Q: What does TASK give for triclinic Mg2O7Ta2(010) (space group P-1) (15.4 Å slab)?
A: The calculated band gap is 5.19 eV.

Task: estimate the r²SCAN result for monoclinic ordered PdTe0.5Se1.5 (space group Pc).
Answer: density of states within about 0.4 eV of the Fermi level 0.559 states/eV per atom

Q: What does MACE-MPA-0 (machine-learned potential) give for cubic ordered Ta0.75Nb0.25Co2Ga (space group Pm-3m)?
A: The formation energy is -0.34 eV per atom.

Q: What does GGA-PBEsol give for orthorhombic CoMn2Ni11Pt2 (space group Pmmm)?
A: The density of states within about 0.4 eV of the Fermi level is 1.424 states/eV per atom, the spin polarisation near the Fermi level is -22.87 % and the largest spin moment on one atom is 3.181 μB.

Task: estimate the HSE result for hexagonal KSe2V(11-20) (space group P6_3/mmc) (5.2 Å slab) (remark: doubtful: the cells may differ in a second way, such as a distortion that only some of them made, so their differences needn't come from the stated change).
Answer: calculated band gap 1.31 eV

Q: What does HSE give for tetragonal CrSi (space group P4/nmm) (remark: doubtful: it includes the strain energy of another functional's geometry)?
A: The formation energy is 0.20 eV per atom.
In the lab, CrSi (P213) shows a formation enthalpy of -53.6 kJ/mol.

Q: What does SOGGA give for hexagonal FeGa3Nb2(10-10) (space group P6_3/mmc) (13.1 Å slab)?
A: The density of states within about 0.2 eV of the Fermi level is 0.635 states/eV per atom, the spin polarisation near the Fermi level is -9.42 % and the largest spin moment on one atom is 1.334 μB.

Q: What does MEAM (force field) give for the (100) surface of Ti2Ni2Al (space group P4/mbm) (10.1 Å film)?
A: The surface energy is 2.42 J/m².

Q: What does r²SCAN give for a neutral H_i center in trigonal Au3Cu5Sn8 (space group P-3m1) (48-atom supercell, elemental reference states)?
A: The formation energy is 0.94 eV.

Q: What does PET-OMAD-S (machine-learned potential) give for monoclinic CSi3Sn2 (space group Cm)?
A: The formation energy is 0.26 eV per atom.

Task: estimate the rev-vdW-DF2 result for the (11-20) surface of TiZnGa (space group P-6m2) (16.7 Å film).
Answer: work function 4.66 eV

Q: What does HSE give for scheelite-type GdO4V(001) (8.5 Å slab)?
A: The ionization potential is 8.24 eV.

Q: What does r²SCAN+D3(BJ) give for monoclinic PdS4Se2Ta2 (space group C2/m)?
A: The formation energy is -0.96 eV per atom.

Q: What does EAM (force field) give for the (110) surface of TaW5 (space group C2/m) (12.0 Å film)?
A: The surface energy is 2.88 J/m².

Q: What does PBEsol+D3 give for rhombohedral AgF2Rb (space group R-3m) (remark: doubtful: it includes the strain energy of another functional's geometry)?
A: The formation energy is -1.73 eV per atom.

Q: What does r²SCAN+D3(BJ)-ATM give for tetragonal CdGa2InZn2 (space group P4mm)?
A: The density of states within about 0.4 eV of the Fermi level is 0.342 states/eV per atom.